Calculated properties

According to GGA-PBE, Sc6AlInN8 (No. 10) (-1% uniaxial deformation along [010]) has an average volume per atom of 11.3 A^3/atom.